Calculated properties

rev-vdW-DF2 run on IrF₄(ads) → IrF₃(ads) + F(ads) on IrAl(110) with mixed Al/Ir termination (remark: this method missed its lab check; the saddle has no imaginary mode on a rigid slab; further bonds break past the saddle) finished: reaction barrier measured from the adsorbed reactant = 0.71 eV
PW6B95-D3(BJ)//ωB97X-D3(BJ) run on the gas-phase silylation In(CH3)3 + SiHCl3 → In(SiCl3)(CH3)2 + CH4 (remark: not checked against measurements) finished: ΔH of reaction at 298 K = -67.2 kJ/mol
r2SCAN+rVV10 + transition-state theory with a kT/h prefactor run on As dangling bond (back-bonds to one As, one Ga and one In) near Al₂O₃ on In₀.₅Ga₀.₅As(001) with an As-terminated surface, 1.3 Å into the In0.5Ga0.5As from interface 1, the upper As-terminated (001) face of In0.5Ga0.5As against Al2O3, total charge 0, reaction: As• + H2O → As-OH + H (remark: one path at one site in one model; the released atom ends up bonded, not free; an end point may not be fully relaxed; more than one step, with one saddle converged; not checked against measurements) finished: log10 of the backward rate constant in s⁻¹, including ZPE correction, at 125 °C = 9.6, log10 of the backward rate constant in s⁻¹, including ZPE correction, at 400 °C = 11.2
RPBE//rev-vdW-DF2 run on CpH/Rh(211) (remark: the same calculation in rev-vdW-DF2 missed its lab check) finished: E_ads (negative if bound) = -1.53 eV, formation energy referenced to gas-phase CH₄ and H₂ = 4.97 eV
PBEsol at r2SCAN's lattice run on zinc oxide, vacancy-H pair (V_Zn–Hᵢ), charge -1, Cs symmetry, local vibrational mode: the highest of 5 found about its light atoms, mainly a stretch of O-H (remark: further local modes may be missing) finished: harmonic wavenumber ν̃ = 3332 cm⁻¹
HISS run on gallium nitride, vacancy on the Ga sublattice (V_Ga), net spin 2 μB at charge -1 and 1 μB at charge -2 (remark: such values missed their lab check) finished: emission bandwidth at 0 K for electron capture by a center of charge -1 = 0.45 eV, emission linewidth at 0 K for hole capture by the -2 charge state = 0.43 eV
HSE06 on r2SCAN geometries run on amorphous InGaZnO_x (In/Ga/Zn molar ratio 1/2/1), O atom (bonded to 2 In, 1 Ga and 1 Zn; to 1 In, 1 Ga and 1 Zn without the defect; 3.11 Å from the defect) at interstitial H (charge -1; as a hydroxyl; nearest metals Zn at 2.3 Å, Ga at 2.4 Å, Zn at 2.9 Å, In at 2.9 Å and Ga at 3.0 Å) (remark: such values missed their lab check; a learned potential made the glass; metals trap two of the electrons, and in HSE06 such forms are almost never as stable as charge +1; includes a lasting rearrangement of the glass) finished: ¹⁷O quadrupole coupling C_Q (eQV_zz/h) = 4.23 MHz
r2SCAN+rVV10 run on (111)-oriented CoSi₂ with a bare surface ending in the atomic planes Si, Co, Si, C atom (bonded to 3 H and N; C-N 1.49 Å; one of 8 alike) of intact adsorbed Ta(NMe2)5, coverage 0.91 per nm² (remark: at best metastable, as a reacted form is lower) finished: distance from C to its nearest bonded H neighbour = 1.08 angstrom, maximum C–H bond length = 1.09 angstrom, vertical position with respect to the top non-H surface atom prior to adsorption = 2.6 angstrom
PBE0-D3(BJ) on r2SCAN+rVV10 geometries run on amorphous HfSiO4, reaction Hf-O + NH3 → Hf-NH2 + H-O of one molecule with one Hf-O bond, at one 2.07 Å bond picked as typical, with the attacked Hf bonded to 6 O, and the leaving O to 1 Si and 2 Hf at angles of 100° and 141° to the bond (remark: not checked against measurements; a learned potential made the glass; the search is unsure in glasses with a metal) finished: energy of the pre-reaction complex relative to the gas-phase molecule and the bare glass = -0.39 eV
r2SCAN+rVV10 run on La-substituted polar orthorhombic Hf₀.₅Zr₀.₅O₂ with La on 6.25% of cation sites and 1.56% of the O sites vacant to compensate it, clamped to the polar phase's (111) plane at +2% biaxial strain, in its own lowest orientation, one quasi-random Hf15Zr15La2O63 cell finished: average Bader charge of La = 2.15 e, average Bader charge of Hf = 2.73 e, average Bader charge of Zr = 2.68 e, average Bader charge of O = -1.36 e
HSE06 run on Ba-Au-Sn compound BaAu₂Sn₂ [P4/nmm], r2SCAN structure finished: average Fermi velocity = 8.81 ×10⁵ m/s
r2SCAN on r2SCAN+rVV10 geometries run on clean (0001)-oriented α-Al₂O₃ surface, Si atom (in SiH3; bonded to 3 H, and to O of the surface) of reacted SiH3Cl (split into SiH3 (on O) and Cl (on Al)), coverage 0.73 per nm² (remark: other products may be lower) finished: Bader charge on Si in the ground state = 2.77 e, final-state Bader charge of Si, including the core-hole charge = 2.08 e, adsorbate's uptake of Bader electrons in response to core ionisation (overstates the charge transfer) = 0.30
transition-state theory with Eckart tunneling on CCSD(T)//ωB97X-D3(BJ) run on vapor-phase conversion of MoO₂Cl₂ and Si₂H₆ into MoH(O)₂Cl and SiH₃SiH₂Cl by exchange of ligands (remark: not checked against measurements; its basis overbinds saddles with such heavy atoms, so the barrier is probably too low) finished: log₁₀ of the second-order rate constant (cm³ molecule⁻¹ s⁻¹) in the infinite-pressure limit at 100 °C = -29.7, log₁₀ of the second-order rate constant (cm³ molecule⁻¹ s⁻¹) in the infinite-pressure limit at 200 °C = -26.4, log₁₀ of the second-order rate constant (cm³ molecule⁻¹ s⁻¹) in the infinite-pressure limit at 300 °C = -24.3, log₁₀ of the second-order rate constant (cm³ molecule⁻¹ s⁻¹) in the infinite-pressure limit at 400 °C = -22.8
PBEsol ΔSCF on r2SCAN+rVV10 geometries run on adsorbate-free Ru(0001), C atom (bonded to H and 2 C, and to Ru of the surface; one of 2 alike) of intact adsorbed thiophene, coverage 0.99 per nm² (remark: not checked against measurements; at best metastable, as a reacted form is lower) finished: core-level C 1s binding-energy shift (relative to C bonded to H and 2 C in gaseous thiophene, after adding the adsorbate-free surface's work function) = -0.84 eV
LDA run on Ga-doped wurtzite Al₀.₈₃Sc₀.₁₇N with Ga on 50% of cation sites, stress-free, one quasi-random Ga24Al16Sc8N48 cell, uniform polarization reversal through the layered hexagonal structure (remark: the same calculation in r2SCAN+rVV10 missed its lab check; real films switch at far lower fields) finished: intrinsic coercive field from the maximum slope of the switching path, forward = 27.5 MV/cm, Ec,int from the path's maximum slope, backward direction = 27.6 MV/cm
ωB97M-V without VV10//ωB97X-D3(BJ) run on gaseous InCl2(SMe), name: dichloro(methanethiolato)indium finished: permanent electric dipole moment = 2.55 D
r2SCAN run on monoclinic HfO2 [P21/c], Sn on Hf's site next to interstitial H, charge -1, atom: Hf with 7 O at 2.06 to 2.31 Å and 1 H at 2.08 Å, 2.1 Å from the defect finished: ground-state Bader charge of Hf = 2.60 e, Bader charge difference Δq of Hf (defective minus pristine crystal) = -0.05 e
r2SCAN+rVV10//rev-vdW-DF2 run on the reaction Sc(acac)2* → Sc(acac)* + acac* on Al/Sc-terminated Al3Sc(111), acac: acetylacetonate (remark: this method puts whole depositions too far uphill) finished: ΔE of reaction with adsorbates at infinite separation = 0.66 eV
harmonic transition-state theory on optB88-vdW//rev-vdW-DF2 run on loss of one Cl atom from adsorbed SiCl₂OCH(CH₃)₂ to the surface, forming SiClOCH(CH₃)₂* and Cl*, on Si-terminated TiSi₂ (C54) (111) (remark: the same calculation in rev-vdW-DF2 missed its lab check on barriers) finished: log10 of the forward rate coefficient in s⁻¹ at 200 °C = 8.7, log10 of the forward rate coefficient in s⁻¹ at 300 °C = 9.4, log10 of the forward rate coefficient in s⁻¹ at 400 °C = 9.9, common logarithm of the rate constant of the back reaction in s⁻¹ per site, at 300 °C and unit coverages = 11.9
rev-vdW-DF2 run on reaction of surface-bound Mo(NH)(OH) with one hydrogen adatom that leaves Mo(NH) and H₂O adsorbed on the Mo/N-terminated (001) face of beta-phase Mo₂N (remark: this method missed its lab check; probably too high; only an estimate, as no saddle converged) finished: ETS − EIS, with the reactants adsorbed separately as the initial state = 2.79 eV
rev-vdW-DF2 run on Ti(cyclo[CCHCHCHCH])(N(CH3)2)3 adsorbed on Si-terminated TiSi(210) (axes b < c < a) finished: Bader charge on the adsorbate (net) = -0.93 e, Δφ on adsorption at 1.95 nm² per adsorbate = -0.91 eV, upper end of the adsorbate's harmonic vibrational spectrum = 3141 cm⁻¹
r2SCAN molecular dynamics run on SiC [P63mc], recoiling C atom, 4H polytype, on one of the polytype's inequivalent sites, bonded to 4 Si, 192-atom cell at 0 K, kicked along [-0.03 -0.97 1 0.8], 57° from pointing at a bonded neighbour, on a line that passes 1.6 Å from the Si atom 4.1 Å ahead, one trajectory after a recoil of 22.6 eV finished: time at which the potential energy reaches its maximum = 39.3 fs, displacement of the primary knock-on atom from its lattice site at maximum potential energy = 3.83 angstrom, minimum C–C distance reached in the cell = 1.20 angstrom, shortest C-Si interatomic distance in the supercell during the trajectory = 1.57 angstrom, minimum Si–Si distance reached in the cell = 2.49 angstrom
transition-state theory on rev-vdW-DF2//r2SCAN+rVV10 run on bare InP(110), reaction H2S(g) → SH* + H* (dissociative adsorption; SH goes to the In atom and H to the P atom) at two bonded surface atoms (bare In and bare P), 1.47 nm² cell (remark: r2SCAN+rVV10 missed its lab check on barriers) finished: log10 of the barrier-crossing rate in s⁻¹ per vacant site from the gas phase at 400 °C and 1 Torr = 2.4, log10 of the barrier-crossing rate in s⁻¹ per vacant site from the gas phase at 550 °C and 1 Torr = 2.5, log10 of the barrier-crossing rate in s⁻¹ per vacant site from the gas phase at 700 °C and 1 Torr = 2.6, log10(kf/s⁻¹) at 400 °C starting from the adsorbed pre-reaction complex = 7.3, log10(kf/s⁻¹) at 550 °C starting from the adsorbed pre-reaction complex = 8.3, log10(kf/s⁻¹) at 700 °C starting from the adsorbed pre-reaction complex = 9.1
r2SCAN molecular dynamics run on clean (111) surface of copper, one impact of a neutral 5 eV O atom, incident along the normal, aimed at a point 0.1 Å from the highest Cu atom, on a line that passes 0.10 Å from Cu at the top and 1.36 Å from Cu 2.1 Å below the top, slab at 0 K, at the moment of the greatest force on the projectile (remark: the total energy wasn't well conserved; one trajectory, not a mean) finished: projectile kinetic energy = 0.25 eV
TASK on r2SCAN geometries run on zinc-blende SiC (3C, F-43m) with 3.7% Al substitution on the Si sublattice (1.8×10²¹ dopants/cm³), periodic array of neutral dopants, at the undoped r2SCAN lattice, no spin-orbit coupling (remark: the same calculation in HSE06 missed its lab check) finished: theoretical doping-induced band gap change between the host-like band edges = -0.042 eV
BEEF-vdW on rescaled rev-vdW-DF2 geometries run on substitutional C on the Ta site 3.3 Å below the N-terminated ε-TaN(10-11) surface, C relaxes off the site (remark: the same calculation in rev-vdW-DF2 missed its lab check on pure metals) finished: substitutional defect formation energy (μ_C from gaseous CH₄ minus 2 H₂, μ_Ta from bulk solid Ta) = 6.41 eV
r2SCAN+rVV10 run on substrate-free film comprising 5 (111) cation planes of the cubic ZrO₂ crystal (P-43m), with 1 HF taken up on each face per 45 Å² cell (remark: not checked against measurements; the film left that phase as it relaxed, and what it became depends on the search) finished: surface excess energy per unit area relative to the parent crystal and gaseous HF at 0 K, averaged over both sides = 0.525 J/m2, energy with respect to the bulk monoclinic (P21/c) phase and isolated HF at 0 K = 236.2 meV per cation
B2GP-PLYP-D3(BJ)//ωB97X-D3(BJ) run on gas-phase dissociation SnMe3Br → SnMe2Br + CH3 (remark: not checked against measurements) finished: bond dissociation energy at 0 K = 2.86 eV
r2SCAN+rVV10 run on clean GaN(10-10), with one In atom in the nearest like top site that isn't bonded to the site, reaction NH3(g) → NH2* + H* (dissociative adsorption; NH2 goes to the Ga atom and H to the N atom) at two bonded surface atoms (bare Ga and bare N), 1.32 nm² cell (remark: not checked against measurements; the adsorbed state is at another site) finished: adsorption energy before reaction, E(adsorbed) − E(separated) = -1.69 eV
optB88-vdW//rev-vdW-DF2 run on the reaction AlBrI3* → AlBrI2* + I* on Al-terminated Al3Ta(110) (remark: the same calculation in rev-vdW-DF2 missed its lab check; a bond is so stretched that an adsorbate may be little more than its pieces; an earlier saddle may be higher) finished: reaction barrier measured from the adsorbed reactant = 0.05 eV
r2SCAN ΔSCF on r2SCAN+rVV10 geometries run on Si(100)-(2×1), with one F on each dimer atom, C atom (in C2H6Ga; bonded to 3 H and Ga; one of 2 alike) of reacted GaMe3 (split into C2H6Ga (on Si) and CH3 (on Si)), coverage 0.85 per nm² (remark: not checked against measurements; other products may be lower) finished: C 1s CLS (ref.: C bonded to 3 H and Ga in GaMe3 gas) = -0.27 eV, initial-state part of the C 1s shift (relative to C bonded to 3 H and Ga in gaseous GaMe3) = 1.28 eV, final-state (screening) part of the C 1s shift (relative to C bonded to 3 H and Ga in gaseous GaMe3) = -1.55 eV
RPBE ΔSCF on r2SCAN+rVV10 geometries run on clean TiN(100) surface, As atom (bonded to 3 H, and to Ti of the surface) of intact adsorbed AsH3, coverage 0.86 per nm² (remark: its lab check passed, but had no case like this; its calibration, in a metal, may not carry over) finished: Fermi-referenced As 3d5/2 XPS binding energy calibrated to a single measured peak = 43.61 eV